First-principles data

Formula	Symmetry	Case	Theory	Result
C40 Si$_2$W	-	Al at the W position (Al$_\text{W}$), sublattice concentration 1/9	r2SCAN	lattice constant a 4.610 Å; lattice constant c 6.561 Å; mean distance from the doped site to its 10 nearest neighbours 2.625 Å; change in volume per atom 0.634 %
AlTa$_8$	I4/mmm	-	r2SCAN	lattice constant a 9.693 Å; lattice constant c 3.414 Å
ZnAl6SnN8	P-42m	Pb substituting for Al (site 3 of 3), 1 in 12	r2SCAN	lattice constant a 4.542 Å; lattice constant c 9.001 Å; mean distance from the doped site to its 4 nearest neighbours 2.261 Å; change in volume per atom 4.130 %
CuLaNiY	Amm2	-	r2SCAN	lattice constant a 4.383 Å; lattice constant b 3.809 Å; lattice constant c 10.70 Å
Al$_5$Rh$_2$	P6$_3$/mmc	Si at the Al position (Si$_\text{Al}$) (next to 8 Al and 4 Rh), sublattice concentration 1/20	r2SCAN	lattice constant a 7.899 Å; lattice constant c 7.798 Å; mean distance from the doped site to its 12 nearest neighbours 2.767 Å; change in volume per atom -0.350 %
H$_4$HfV$_2$	I4$_1$/a	Ni at the vanadium position (Ni$_\text{V}$), 12.5% Ni substitution	r2SCAN	lattice constant a 5.362 Å; lattice constant c 7.806 Å; mean distance from the doped site to its 4 nearest neighbours 1.669 Å; change in volume per atom -1.052 %
Hf$_2$Pd$_9$Zr	P4/mmm	-	r2SCAN	lattice constant a 3.987 Å; lattice constant c 11.96 Å
Hf$_6$N$_2$O	P$\bar{3}$1m	P at the N position (P$_\text{N}$), sublattice concentration 1/6	r2SCAN	lattice constant a 5.644 Å; lattice constant c 5.154 Å; mean distance from the doped site to its 6 nearest neighbours 2.452 Å; change in volume per atom 3.392 %
MoNb$_8$V$_2$	C2/m	-	r2SCAN	lattice constant a 15.21 Å; lattice constant b 4.566 Å; lattice constant c 5.369 Å; density 8.383 g/cm³; mean distance to the nearest neighbour 2.725 Å; β of the conventional cell 90.21 °
Cu$_2$Yb	P6$_3$/mmc	Au at the Cu position (Au$_\text{Cu}$) (site 2 of 2), 12.5% Au substitution	r2SCAN	lattice constant a 5.236 Å
AlInS$_3$	-	P at the S position (P$_\text{S}$) (site 1 of 3) in a sheet, sublattice concentration 1/24	r2SCAN	lattice constant a 3.774 Å; lattice constant b 6.201 Å; height between the outermost atoms 7.194 Å; mean distance from the doped site to its nearest neighbour 2.320 Å; change in area per atom 0.751 %
beta-MgMoO4	C2/m	Ag substituting for Mg (site 1 of 2), 1 in 4	r2SCAN	lattice constant a 10.24 Å; lattice constant b 9.602 Å; lattice constant c 7.043 Å; mean distance from the doped site to its 6 nearest neighbours 2.235 Å; change in volume per atom 3.757 %